optB88-vdW//rev-vdW-DF2 run on AlCp adsorbed on Al-terminated Al3Ta(110) (remark: the same calculation in rev-vdW-DF2 missed its lab check) finished: formation energy (against AlCp(g)) = -1.37 eV, formation energy (reference species: Al(s), CH₄(g), H₂(g)) = 5.22 eV
optB88-vdW//rev-vdW-DF2 run on star-C4 adsorbed on Mo(110), star-C4: three bare carbon atoms around a fourth (remark: the same calculation in rev-vdW-DF2 missed its lab check) finished: formation energy relative to CH₄(g) and H₂(g) = 5.83 eV
RPBE//rev-vdW-DF2 run on RhCp(CO) adsorbed on Rh(211) (remark: the same calculation in rev-vdW-DF2 missed its lab check; some starts fell apart, so it may be short-lived) finished: energy of formation from Rh(s), CH₄(g), H₂O(g) and H₂(g) = 6.66 eV
r²SCAN+rVV10//rev-vdW-DF2 run on adsorbed CH₃CH(CH₂)NCHCNC(CH₂)CH₂ on Ni(111) (remark: the same calculation in rev-vdW-DF2 missed its lab check; its magnetic state may differ from rev-vdW-DF2's) finished: energy of formation from CH₄(g), NH₃(g) and H₂(g) = 8.81 eV
HSE06 run on interstitial Cl in a-InGaZnO₄ at a reduced density of 4.75 g/cm³, at a site where it rests at charge -1 as a chloride ion, with Cl bonded to In at 2.60 Å, Ga at 2.67 Å, Fermi level at the conduction band minimum, against ½Cl2 (remark: a learned potential made the glass; not checked against measurements; one site in one model; includes a lasting rearrangement of the glass) finished: E_f (q = -1) = -1.42 eV
r²SCAN+rVV10//rev-vdW-DF2 run on H_ad on Ru(0001) (remark: the same calculation in rev-vdW-DF2 missed its lab check) finished: ΔEf (vs. H₂(g)) = -0.73 eV
rev-vdW-DF2 run on OSiO adsorbed on the Si-terminated (112) surface of tetragonal MoSi₂ (remark: this method missed its lab check; the surface itself rearranges) finished: energy of formation from H₂O(g), SiH₄(g) and H₂(g) = -2.67 eV
r²SCAN+rVV10//rev-vdW-DF2 run on CHNC adsorbed on Ir(111) (remark: the same calculation in rev-vdW-DF2 missed its lab check) finished: energy of formation from CH₄(g), NH₃(g) and H₂(g) = 3.73 eV
rev-vdW-DF2 run on SiN adspecies on the Si termination of NbSi₂(101̄2) (remark: this method missed its lab check) finished: energy of formation from NH₃(g), SiH₄(g) and H₂(g) = -1.17 eV
rev-vdW-DF2 run on cyclo[C(CH₂CH₃)(SiI)CHCHCHCH] on Ni-terminated δ-Ni₂Si(100) (axes b < a < c) (remark: this method missed its lab check) finished: formation energy (gas-phase reference states: CH₄, SiH₄, HI, H₂) = 3.64 eV
RPBE//rev-vdW-DF2 run on CHCC adspecies on the Si termination of TaSi₂(101̄2) (remark: the same calculation in rev-vdW-DF2 missed its lab check; the surface itself rearranges) finished: formation energy relative to CH₄(g) and H₂(g) = 4.67 eV
rev-vdW-DF2 run on SiClCH₃ adsorbed on the silicon-terminated (021) face of the C49 polymorph of TiSi₂ (a axis shortest, b axis longest) (remark: this method missed its lab check) finished: formation energy (gas-phase reference states: CH₄, SiH₄, HCl, H₂) = -1.35 eV
HISS run on N on O's site in amorphous In-Zn oxide (In:Zn = 2:1), at an O site originally bonded to Zn at 1.98 Å, In at 2.12 Å, In at 2.12 Å, In at 2.59 Å, Fermi level at the conduction band minimum, against ½N2 and ½O2 (remark: a learned potential made the glass; not checked against measurements, and a related check on crystals missed; one site in one model) finished: E_f (q = +1) = 5.82 eV, E_f (q = -1) = 4.07 eV
HSE06 run on O₂ molecule at an interstitial site in amorphous InGaZnO with an In:Ga:Zn ratio of 4:1:1, at a site beside a void where it rests at charge 0 as a triplet O2 molecule, with O bonded to no metal, and O bonded to In at 2.48 Å, Fermi level at the conduction band minimum, against O2 gas (remark: a learned potential made the glass; not checked against measurements, and a related check on crystals missed; without dispersion; one site in one model) finished: E_f (q = 0) = 1.56 eV
DD-PBE0 run on Cl on O's site in amorphous In-Zn oxide (In:Zn = 1:3), mean over sites, Fermi level at the conduction band minimum, against ½Cl2 and ½O2 (remark: a learned potential made the glass; not checked against measurements; some sites trap no further electrons) finished: E_f (q = +1) = 1.73 eV
rev-vdW-DF2 run on CH3CH2CH2 adsorbed on Al-terminated Al3Ti(110) (remark: this method missed its lab check) finished: formation energy relative to CH₄(g) and H₂(g) = 1.75 eV